Calculated properties

Task: estimate the PBE+D3(BJ) result for the point defect Zr<sub>Hf</sub> (site 2 of 4) in ordered HfS<sub>0.5</sub>Se<sub>0.5</sub>Te in P3m1 (1 in 12).
Answer: energy of substitution -0.19 eV

Q: What does PBE+D3 give for the point defect Pb<sub>Li</sub> in LiB<sub>4</sub>Ge in Pmmm (1 in 4) (remark: doubtful: it includes the strain energy of another functional's geometry)?
A: The energy of substitution is 2.32 eV.

Task: estimate the PET-OMat-S (machine-learned potential) result for Sn substituting for Zr in ZrHg3 in Pm-3m (1 in 8).
Answer: energy of substitution 0.81 eV

Task: estimate the DFT-LDA result for the point defect Mg<sub>Sc</sub> in AlZnScO<sub>4</sub> in R3m (1 in 4) (remark: doubtful).
Answer: energy of substitution 4.55 eV

Task: estimate the MACE-MPA-0 (machine-learned potential) result for the point defect C<sub>N</sub> in TaScN<sub>2</sub> in P6<sub>3</sub>/mmc (1 in 16).
Answer: energy of substitution 2.34 eV

Task: estimate the PET-MAD-S 1.6 (machine-learned potential) result for the point defect Pb<sub>Nb</sub> (site 1 of 3) in Nb<sub>3</sub>Ta<sub>2</sub>HfN<sub>6</sub> in Pm (1 in 6).
Answer: energy of substitution 5.65 eV

Q: What does r2SCAN meta-GGA give for the point defect I<sub>Se</sub> (site 3 of 3) in ordered TaS<sub>0.5</sub>Se<sub>1.5</sub> in P3m1 (1 in 12) (remark: doubtful: it includes the strain energy of another functional's geometry)?
A: The energy of substitution is 0.11 eV.

Q: What does DFT (PBEsol) give for the point defect Mg<sub>Al</sub> (site 3 of 3) in Al<sub>5</sub>GaN<sub>6</sub> in R3 (1 in 20) (remark: doubtful: it includes the strain energy of another functional's geometry)?
A: The energy of substitution is 3.42 eV.